Computed values

La5In3 (I4/mcm) / r²SCAN / electrons per atom (filled shells, In 5p) 2.2 / band centre from the Fermi level (filled shells, In 5p) -1.16 eV